Calculated properties

* unmodified silver (111), ordered monolayer of the carboxylic acid C19H38O2 (R-COOH → RCOO* + ½ H2, R = octadecyl), 4.63 molecules per nm², 1 per cell: BEEF-vdW on rev-vdW-DF2 geometries (remark: this kind of calculation missed its lab check; such changes were mostly too negative) work function shift ΔΦ on coating -0.26 eV
* TiO₂ (anatase, (101) surface, no adsorbates), ordered monolayer of the carboxylic acid C7H6O2 (R-COOH → RCOO* + H*, R = phenyl, H* on a surface anion), 2.58 molecules per nm², 1 per cell: r2SCAN+rVV10 on rev-vdW-DF2 geometries (remark: this kind of calculation missed its lab check; such changes were mostly too negative) ΔΦ (vacuum level shift, no band bending) -1.47 eV
* bare Mo(110), ordered monolayer of the phosphonic acid C11H25O3P (R-PO(OH)2 → RPO3H* + ½ H2, R = undecyl), 3.58 molecules per nm², 1 per cell: rev-vdW-DF2 (remark: this kind of calculation missed its lab check; such changes were mostly too negative) work function shift ΔΦ on coating -1.95 eV
* bare monoclinic ZrO2(-111), ordered monolayer of the amine C12H27N (R-NH2 → RNH2*, R = dodecyl), 4.51 molecules per nm², 2 per cell: r2SCAN+rVV10 on rev-vdW-DF2 geometries (remark: this kind of calculation missed its lab check; such changes were mostly too negative) ΔΦ (vacuum level shift, no band bending) -2.39 eV
* clean Cu₂O(111), ordered monolayer of the phosphonic acid C6H6F9O3P (R-PO(OH)2 → RPO3H* + H*, R = 1H,1H,2H,2H-perfluorohexyl, H* on a surface anion), 2.15 molecules per nm², 2 per cell: r2SCAN+rVV10 on rev-vdW-DF2 geometries (remark: this kind of calculation missed its lab check; such changes were mostly too negative; a non-stoichiometric surface may be more stable; a proton has passed between the heads, so the equation gives their average form; includes a rearrangement of the surface) ΔΦ (vacuum level shift, no band bending) -0.08 eV
* clean TiN(100), ordered monolayer of the phosphonic acid C12H11O3P (R-PO(OH)2 → RPO3H* + ½ H2, R = biphenyl-4-yl), 3.2 molecules per nm², 2 per cell: rev-vdW-DF2 (remark: this kind of calculation missed its lab check; such changes were mostly too negative) work function shift ΔΦ on coating -0.36 eV
* unmodified tungsten (110), ordered monolayer of the phosphonic acid C10H6F17O3P (R-PO(OH)2 → RPO3* + H2, R = 1H,1H,2H,2H-perfluorodecyl), 2.36 molecules per nm², 1 per cell: rev-vdW-DF2 (remark: this kind of calculation missed its lab check; such changes were mostly too negative) work function shift ΔΦ on coating -0.66 eV
* bare (0001)-oriented α-Al₂O₃ substrate, ordered monolayer of the sulfonic acid C6H6O3S (R-SO3H → RSO3* + H*, R = phenyl, H* on a surface anion), 5.11 molecules per nm², 2 per cell: rev-vdW-DF2 (remark: this kind of calculation missed its lab check; such changes were mostly too negative; includes a rearrangement of the surface) ΔΦ (vacuum level shift, no band bending) -2.91 eV
* unmodified copper (111), ordered monolayer of the thiol C6HF5S (R-SH → RS* + ½ H2, R = pentafluorophenyl), 2.6 molecules per nm², 1 per cell: BEEF-vdW on rev-vdW-DF2 geometries (remark: this kind of calculation missed its lab check; without the metal adatoms that real thiolates bind; such changes were mostly too negative) work function shift ΔΦ on coating 0.29 eV
* OH-terminated α-cristobalite SiO₂(101) (single silanols, 4.9 nm⁻²), ordered monolayer of the silanetriol C8H20O3Si (O-H* + R-Si(OH)3 → O-Si(OH)2R* + H2O, R = octyl), 2.45 molecules per nm², 1 per cell: r2SCAN+rVV10 on rev-vdW-DF2 geometries (remark: this kind of calculation missed its lab check; such changes were mostly too negative; the silanes aren't cross-linked) ΔΦ (vacuum level shift, no band bending) -0.01 eV
* bare m-HfO₂(1̄11) surface, ordered monolayer of the thiol C18H38S (R-SH → RS* + H*, R = octadecyl, H* on a surface anion), 4.58 molecules per nm², 2 per cell: BEEF-vdW on rev-vdW-DF2 geometries (remark: this kind of calculation missed its lab check; such changes were mostly too negative; protons moved, so the layer isn't quite the equation's product) ΔΦ (vacuum level shift, no band bending) -0.60 eV
* bare m-WO₃(001) surface, ordered monolayer of the sulfonic acid C12H26O3S (R-SO3H → RSO3* + H*, R = dodecyl, H* on a surface anion), 3.69 molecules per nm², 2 per cell: optB88-vdW on rev-vdW-DF2 geometries (remark: this kind of calculation missed its lab check; such changes were mostly too negative; protons moved, so the layer isn't quite the equation's product) ΔΦ (vacuum level shift, no band bending) -0.71 eV
* Ge(100)-(2×1), with one H on each dimer atom, ordered monolayer of the alkene C4H8 (Ge-H* + R-CH=CH2 → Ge-CH2CH2R*, R = ethyl), 3.13 molecules per nm², 1 per cell: BEEF-vdW on rev-vdW-DF2 geometries (remark: this kind of calculation missed its lab check; such changes were mostly too negative) ΔΦ (vacuum level shift, no band bending) -0.67 eV
* unmodified cobalt (0001), ordered monolayer of the carboxylic acid C12H24O2 (R-COOH → RCOO* + ½ H2, R = undecyl), 4.76 molecules per nm², 1 per cell: r2SCAN+rVV10 on rev-vdW-DF2 geometries (remark: this kind of calculation missed its lab check; such changes were mostly too negative) work function shift ΔΦ on coating -1.54 eV
* unmodified ruthenium (0001), ordered monolayer of the sulfonic acid C18H38O3S (R-SO3H → RSO3* + ½ H2, R = octadecyl), 3.97 molecules per nm², 1 per cell: rev-vdW-DF2 (remark: this kind of calculation missed its lab check; such changes were mostly too negative) work function shift ΔΦ on coating -2.90 eV
* bare wurtzite ZnO(10-10), ordered monolayer of the phosphonic acid C4H11O3P (R-PO(OH)2 → RPO3H* + H*, R = butyl, H* on a surface anion), 2.39 molecules per nm², 2 per cell: optB88-vdW on rev-vdW-DF2 geometries (remark: this kind of calculation missed its lab check; such changes were mostly too negative; protons moved, so the layer isn't quite the equation's product) ΔΦ (vacuum level shift, no band bending) -0.44 eV